tetragonal Ba4CaMg (space group #123); r²SCAN; net spin moment: 0.00 μB per atom
rhombohedral Li8ReO6 (space group #148); r²SCAN; net spin moment: 0.00 μB per atom